Simulation summary

ZnGa$_{2}$Te$_{2}$Se$_{2}$ (P1, triclinic) (at 600 K) was studied in r²SCAN+rVV10, where its frequency below which heat is carried (50%) equals 35 cm-1 and its frequency below which heat is carried (90%) equals 68 cm-1.